DFT results

Task: estimate the r2SCAN+rVV10 result for the short-circuited TiC(111)/Pca2_1-HfO₂(001)/TiC(111) heterostructure with each electrode terminated by its C plane (8 cation planes thick, rock-salt TiC strained to fit the film, single domain, polarization counted from cubic fluorite, at the interface that the polarization points toward) (remark: not checked against measurements; an electrode reconstructed; an interface reacted; the film reconstructed here).
Answer: number of contacts per unit area between film O and electrode Ti atoms 15.3 per nm², length of the shortest contact between oxygen in the film and titanium in the electrode 2.00 Å, interatomic distance averaged over O(film)···Ti(electrode) contacts 2.08 Å, number of contacts per unit area between film Hf and electrode C atoms 25.5 per nm², length of the shortest contact between hafnium in the film and carbon in the electrode 2.21 Å and interatomic distance averaged over Hf(film)···C(electrode) contacts 2.41 Å

Q: What does r2SCAN+rVV10 give for the short-circuited TiN(111)/Pca2_1-Hf₀.₅Zr₀.₅O₂(001)/TiN(111) heterostructure with each electrode terminated by its Ti plane (8 cation planes thick, ordered alloy, rock-salt TiN strained to fit the film, abrupt single-domain model, polarization counted from cubic fluorite, with Sc in place of all the outermost cations and 1/2 O removed for each outermost cation at its top interface, polarized away from the top interface, at the interface that the polarization points toward) (remark: not checked against measurements; the film became distorted at an interface; the film reconstructed here)?
A: The number of contacts per unit area between film O and electrode Ti atoms is 22.7 per nm², the length of the shortest contact between oxygen in the film and titanium in the electrode is 2.08 Å, the interatomic distance averaged over O(film)···Ti(electrode) contacts is 2.18 Å, the number of contacts per unit area between film Hf and electrode Ti atoms is 12.6 per nm², the length of the shortest contact between hafnium in the film and titanium in the electrode is 2.87 Å and the interatomic distance averaged over Hf(film)···Ti(electrode) contacts is 3.29 Å.